[DFT-HSE06] monoclinic Li3ScTiV3Co5Ge5 (space group Cm, monoclinic): computed band gap = 1.37 eV
[r2SCAN+U] Cs3NiO3 (space group P21/c), temperature: 300: r2SCAN+U BTE 4ph share of heat-carrying phonon scattering at T = 300 K = 16.0 %, thermal-conductivity-weighted median phonon mean free path Λ50 at 300 K (Boltzmann transport, r2SCAN with Hubbard U) = 3.8 nm
[DFT-HSE06] Ga2OSe2 (space group Cmc21): computed direct gap Eg^dir = 3.37 eV
[DFT-PBEsol] tetragonal barium ditelluride (space group I4/mmm, tetragonal): crystallographic density Dx = 5.69 g/cm3, decomposition energy (negative if stable) = 126 meV/atom